amorphous Ga-Zn oxide (Ga:Zn = 1:2), Zn atom (bonded to 4 O at 1.90 to 2.23 Å), defect-free, quenched sample 6 by r2SCAN with semicore states (remark: such values missed their lab check; a learned potential made the glass) → ⁶⁷Zn quadrupole coupling constant (C_Q) 39.3 MHz
monoclinic HfO2 (P21/c), Sn_Hf-W_Hf pair, charge 0, spin 1, about C1 symmetry, nucleus: O with 1 W at 2.04 Å, 1 Hf at 2.05 Å and 1 Sn at 2.10 Å, 2.04 Å from the atom with the most spin by hybrid DFT (HSE06) → smallest-magnitude principal value of the ¹⁷O hyperfine tensor 4.70 MHz, ¹⁷O A-tensor eigenvalue of intermediate magnitude -6.49 MHz, largest-magnitude principal value of the ¹⁷O hyperfine tensor 7.13 MHz, A_iso^core(¹⁷O) 2.18 MHz
octafluorocyclobutane adsorbed on Ge(100)-(2×1), with one OH and one H on each dimer, and every OH on the same side of the row, coverage 0.78 per nm², intact by r2SCAN+rVV10 (remark: not checked against measurements) → energy of adsorption, negative when adsorption is favorable -0.46 eV
4H-SiC, Cl_C-Ti_Si pair, in its lowest form at each charge by DFT (r2SCAN) (remark: not checked against measurements) → relaxation volume in charge state +2 with the Fermi level at the valence band maximum 15.4 Å³, defect relaxation volume in charge state +2 at EF = E_CBM 16.2 Å³, change in formation energy per unit tensile biaxial strain in the (001) plane for charge state +2 with the Fermi level at the valence band maximum -599 meV/%, dE_f/dε for uniaxial stress ∥ [100] (ε > 0 in tension, q = +2, EF = E_VBM, min. over orientations) -245 meV/%, maximum strain derivative of the defect formation energy over orientations, uniaxial tension along [100], charge state +2, Fermi level at the VBM -228 meV/%
bare silicon (001) surface with a 2×1 reconstruction, band of the rock of GeH2 bonded to Ge (mixed with the rock of GeH2 bonded to two Ge; one mode per cell) at the reacting site after the step Ge2H6(g) → Ge2H5* + H* (at neighbouring atoms of two dimers in one row (bare Si and bare Ge)), 2.4 nm² cell by rev-vdW-DF2 (remark: the product may have lower forms) → ω_harm 396 1/cm
amorphous phase of In-Ga-Zn-O with 2:1:1 cation stoichiometry, O atom (neighbours Ga at 1.84 Å (which has 4 O), Zn at 1.88 Å (4 O), In at 2.23 Å (4 O); 3.18 Å from the defect) at an O vacancy holding one H (charge -1; as H on metal; the missing O was bonded to 2 In and 1 Ga; nearest metals In at 2.0 Å, In at 2.1 Å, Ga at 2.1 Å, Zn at 2.7 Å and Zn at 3.2 Å) by DFT (r2SCAN) (remark: such values missed their lab check; a learned potential made the glass; it may ionize in a larger cell; metals trap two of the electrons, and in HSE06 such forms are almost never as stable as charge +1) → C_Q (e²qQ/h) of ¹⁷O 4.37 MHz, asymmetry parameter of the nuclear quadrupole interaction 0.81
elementary step Ta(CH3)(NH)Cl* → Ta(CH3)(NH)* + Cl* on the N-terminated (10-11) surface of ε-phase TaN by rev-vdW-DF2 (remark: this method puts whole depositions too far uphill) → ΔE of reaction with adsorbates at infinite separation 0.28 eV
protonolysis reaction Ti(CH3O)F3(g) + CH3OH(g) → Ti(CH3O)2F2(g) + HF(g) by CCSD(T)//ωB97X-D3(BJ) (remark: the same calculation in ωB97M-V missed its lab check on transition metals' reaction enthalpies) → H(products) − H(reactants) at 298 K 22.1 kJ mol⁻¹
vitreous AlN, reaction Al-N + CH3OH → Al-OCH3 + H-N of one molecule with one Al-N bond, at one 1.86 Å bond picked for a low transition state, with the attacked Al bonded to 4 N, and the leaving N to 4 Al at angles of 86°, 107° and 162° to the bond by PBE0-D3(BJ) on r2SCAN+rVV10 geometries (remark: a learned potential made the glass) → calculated band gap Eg at Γ of the pristine host (no molecule present) 4.21 eV
CH2OH adsorbed on Mo(110) precovered with 2.3 (EtCp) per nm², 1.75 nm² cell by rev-vdW-DF2 (remark: this method missed its lab check on clean surfaces) → ΔEf (vs. CH4(g), H2O(g), H2(g)) 0.81 eV
α-cristobalite SiO2(101) with 4.9 single silanols per nm², band of the bend of OH bonded to Si (mixed with the Si-O stretch of OH bonded to Si; motion of the slab's own bonds; 2 modes per cell) at the reacting site before the step O-H* + SiMe3(NEt2) → O-SiMe2(NEt2)* + CH4, 1.6 nm² cell by r2SCAN+rVV10 (remark: not checked against measurements) → IR intensity per cell with the field normal to the surface 7.5 km/mol
clean Si0.75Ge0.25(001)(2×1), band of the wag of AsH2 bonded to Si (one mode per cell) at the reacting site after the step AsH3(g) → AsH2* + H* (at the two atoms of one dimer (bare Si and bare Si)), 2.4 nm² cell by r2SCAN+rVV10 (remark: not checked against measurements; the product may have lower forms) → IR intensity per cell with the field normal to the surface 4.1 km/mol